Computed values

r2SCAN+rVV10 gives the (1-10) GaAl3Te6 surface (#1) (remark: may be polar) an E_surf of 0.50 J/m².